DFT results

formula	space group	system	theory	result
ordered Ir2ZnSn0.5Ge0.5	#123	Mössbauer signal from 193Ir nuclei	r²SCAN	Ir quadrupole splitting 1.85 mm/s; EFG Vzz (Ir) 11.8 ×10²¹ V/m²; Ir quadrupolar asymmetry parameter ηQ 0.32
AuSn3P2	#139	Mössbauer signal from 197Au nuclei	r²SCAN	Au quadrupole splitting -0.81 mm/s; EFG Vzz (Au) -7.61 ×10²¹ V/m²; Au quadrupolar asymmetry parameter ηQ 0.00
SrPtAuAl5	#44	Mössbauer signal from 197Au nuclei	r²SCAN	Au quadrupole splitting 0.38 mm/s; EFG Vzz (Au) 3.31 ×10²¹ V/m²; Au quadrupolar asymmetry parameter ηQ 0.76
dilithium hexafluoroiridate (Li2IrF6)	#136	Mössbauer signal from 193Ir nuclei	r²SCAN	Ir quadrupole splitting -6.58 mm/s; EFG Vzz (Ir) -42.5 ×10²¹ V/m²; Ir quadrupolar asymmetry parameter ηQ 0.14
V5W2Ir	#139	Mössbauer signal from 193Ir nuclei	r²SCAN	Ir quadrupole splitting -0.11 mm/s
Ti4AuC2Sb	P-6m2	197Au Mössbauer spectrum	r²SCAN	Au quadrupole splitting -3.75 mm/s; EFG Vzz (Au) -35.4 ×10²¹ V/m²; Au quadrupolar asymmetry parameter ηQ 0.00
Co6Ni5Ir	#65	Mössbauer signal from 193Ir nuclei	r²SCAN	Ir quadrupole splitting -0.30 mm/s; EFG Vzz (Ir) -1.93 ×10²¹ V/m²; Ir quadrupolar asymmetry parameter ηQ 0.00
Pd5Pt2Au2	P-1	197Au Mössbauer spectrum	r²SCAN	Au quadrupole splitting 0.11 mm/s; EFG Vzz (Au) 0.91 ×10²¹ V/m²; Au quadrupolar asymmetry parameter ηQ 0.96
Sr3AuSn3	C2/m	197Au Mössbauer spectrum	r²SCAN	Au quadrupole splitting 2.21 mm/s; EFG Vzz (Au) 20.7 ×10²¹ V/m²; Au quadrupolar asymmetry parameter ηQ 0.19
Sr4AuBi2	#166	Mössbauer signal from 197Au nuclei	r²SCAN+rVV10	Au quadrupole splitting 0.01 mm/s
LaAuBi	#166	Mössbauer signal from 197Au nuclei	r²SCAN+rVV10	Au quadrupole splitting -0.23 mm/s; EFG Vzz (Au) -2.15 ×10²¹ V/m²; Au quadrupolar asymmetry parameter ηQ 0.00
Sr2IrN2	#139	Mössbauer signal from 193Ir nuclei	r²SCAN	Ir quadrupole splitting -11.26 mm/s; EFG Vzz (Ir) -73.0 ×10²¹ V/m²; Ir quadrupolar asymmetry parameter ηQ 0.00
Pd3AuBi	P21/m	197Au Mössbauer spectrum	r²SCAN	Au quadrupole splitting 0.92 mm/s; EFG Vzz (Au) 7.54 ×10²¹ V/m²; Au quadrupolar asymmetry parameter ηQ 0.99
Cu3Au2Zn2	#12	Mössbauer signal from 197Au nuclei	r²SCAN	Au quadrupole splitting -1.65 mm/s; EFG Vzz (Au) -15.0 ×10²¹ V/m²; Au quadrupolar asymmetry parameter ηQ 0.50
Pd2IrTe6	#162	Mössbauer signal from 193Ir nuclei	r²SCAN+rVV10	Ir quadrupole splitting 1.15 mm/s; EFG Vzz (Ir) 7.43 ×10²¹ V/m²; Ir quadrupolar asymmetry parameter ηQ 0.00
AuGaTe2	#1	Mössbauer signal from 197Au nuclei	r²SCAN+rVV10	Au quadrupole splitting 4.12 mm/s; EFG Vzz (Au) 38.8 ×10²¹ V/m²; Au quadrupolar asymmetry parameter ηQ 0.11
Ba2IrO3	#71	Mössbauer signal from 193Ir nuclei	r²SCAN	Ir quadrupole splitting -2.07 mm/s; EFG Vzz (Ir) -13.3 ×10²¹ V/m²; Ir quadrupolar asymmetry parameter ηQ 0.24
CaAuCd	#62	Mössbauer signal from 197Au nuclei	r²SCAN	Au quadrupole splitting 2.35 mm/s; EFG Vzz (Au) 19.5 ×10²¹ V/m²; Au quadrupolar asymmetry parameter ηQ 0.95
Sc2ZrAuN	P4/mmm	197Au Mössbauer spectrum	r²SCAN	Au quadrupole splitting 0.14 mm/s; EFG Vzz (Au) 1.35 ×10²¹ V/m²; Au quadrupolar asymmetry parameter ηQ 0.00
Sr2Ag3AuGa4	#115	Mössbauer signal from 197Au nuclei	r²SCAN	Au quadrupole splitting 0.63 mm/s; EFG Vzz (Au) 5.92 ×10²¹ V/m²; Au quadrupolar asymmetry parameter ηQ 0.00
LaZrAu2Ga2	#187	Mössbauer signal from 197Au nuclei	r²SCAN	Au quadrupole splitting 3.00 mm/s; EFG Vzz (Au) 28.3 ×10²¹ V/m²; Au quadrupolar asymmetry parameter ηQ 0.00
La7Ir3	P63mc	193Ir Mössbauer spectrum	r²SCAN	Ir quadrupole splitting -4.14 mm/s; EFG Vzz (Ir) -23.9 ×10²¹ V/m²; Ir quadrupolar asymmetry parameter ηQ 0.89
Sc8RhAu2	C2/m	197Au Mössbauer spectrum	r²SCAN	Au quadrupole splitting -2.07 mm/s; EFG Vzz (Au) -18.7 ×10²¹ V/m²; Au quadrupolar asymmetry parameter ηQ 0.52
Ca8Ir2Ga	#12	Mössbauer signal from 193Ir nuclei	r²SCAN	Ir quadrupole splitting -0.54 mm/s; EFG Vzz (Ir) -3.20 ×10²¹ V/m²; Ir quadrupolar asymmetry parameter ηQ 0.75
Cu3AuF8	#2	Mössbauer signal from 197Au nuclei	r²SCAN	Au quadrupole splitting -1.21 mm/s; EFG Vzz (Au) -10.7 ×10²¹ V/m²; Au quadrupolar asymmetry parameter ηQ 0.64
LaPdAuGa2	P4/nmm	197Au Mössbauer spectrum	r²SCAN	Au quadrupole splitting 0.28 mm/s; EFG Vzz (Au) 2.61 ×10²¹ V/m²; Au quadrupolar asymmetry parameter ηQ 0.00
alpha-NdIr2Si2	-	Mössbauer signal from 193Ir nuclei	r²SCAN	Ir quadrupole splitting -0.69 mm/s; EFG Vzz (Ir) -4.50 ×10²¹ V/m²; Ir quadrupolar asymmetry parameter ηQ 0.00
LaAu2GeSi	#107	Mössbauer signal from 197Au nuclei	r²SCAN	Au quadrupole splitting -1.13 mm/s; EFG Vzz (Au) -9.97 ×10²¹ V/m²; Au quadrupolar asymmetry parameter ηQ 0.68
LaPd2Au	#166	Mössbauer signal from 197Au nuclei	r²SCAN	Au quadrupole splitting 3.05 mm/s; EFG Vzz (Au) 28.7 ×10²¹ V/m²; Au quadrupolar asymmetry parameter ηQ 0.00
Ba2AgAu	#11	Mössbauer signal from 197Au nuclei	r²SCAN	Au quadrupole splitting 1.10 mm/s; EFG Vzz (Au) 10.3 ×10²¹ V/m²; Au quadrupolar asymmetry parameter ηQ 0.21
Ba2AuGe	P21/m	197Au Mössbauer spectrum	r²SCAN	Au quadrupole splitting 4.86 mm/s; EFG Vzz (Au) 41.3 ×10²¹ V/m²; Au quadrupolar asymmetry parameter ηQ 0.83
La8CoNiIr2	#65	Mössbauer signal from 193Ir nuclei	r²SCAN	Ir quadrupole splitting -4.24 mm/s; EFG Vzz (Ir) -27.0 ×10²¹ V/m²; Ir quadrupolar asymmetry parameter ηQ 0.34